DFT results

crystal & space group & system & theory & remark & result \\
\hline
Nb4CoSi & P4/mcc & (101) surface, 5.8 Å film & AM05 & - & density of states N(E) averaged over approximately E$_{F}$ ± 0.2 eV 1.085 states/eV per atom \\
Ga4Se3S & P3m1 & Ge substituting for Ga (site 3 of 4), under -2.4% of biaxial strain in the (0001) plane, 1 in 16 & PBE+D3(BJ) & doubtful: the moment doesn't fit the electron count, so bands are partly filled on this k-mesh & theoretical width of the largest electronic gap close to E$_{F}$ 0.511 eV; theoretical energy of the lowest unoccupied state relative to the highest occupied state 0.000 eV \\